DFT results

- ZrTa2C3 (P-3m1): r²SCAN principal plasma energy ratio ħω_p,mid/ħω_p,max 1, solar absorptance α_s (flat surface) 40 %, light transmittance τ_v of a layer of thickness 10 nm under daylight illumination 59 %, plasmonic figure of merit −ε′/ε″ at 633 nm 0.72, reflectance R at λ = 633 nm 56 %, reflectivity difference ΔR between polarisations at λ = 633 nm 5 points
- Hf2AuSb3 (P-4m2): r²SCAN principal plasma energy ratio ħω_p,mid/ħω_p,max 1, solar absorptance α_s (flat surface) 46 %, light transmittance τ_v of a layer of thickness 200 nm under daylight illumination 0.00 %, plasmonic figure of merit −ε′/ε″ at 555 nm 0.00, reflectance R at λ = 555 nm 44 %, reflectivity difference ΔR between polarisations at λ = 555 nm 2 points
- Cs6HfS4 (P6_3mc): r²SCAN+rVV10 principal plasma energy ratio ħω_p,mid/ħω_p,max 0.91, solar absorptance α_s (flat surface) 84 %, light transmittance τ_v of a layer of thickness 10 nm under daylight illumination 90 %, plasmonic figure of merit −ε′/ε″ at 633 nm 0.00, reflectance R at λ = 633 nm 9 %, reflectivity difference ΔR between polarisations at λ = 633 nm 1 points
- ZrNiGa (P-62m): r²SCAN principal plasma energy ratio ħω_p,mid/ħω_p,max 0.19, solar absorptance α_s (flat surface) 45 %, light transmittance τ_v of a layer of thickness 10 nm under daylight illumination 16 %, plasmonic figure of merit −ε′/ε″ at 633 nm 0.00, reflectance R at λ = 633 nm 57 %, reflectivity difference ΔR between polarisations at λ = 633 nm 9 points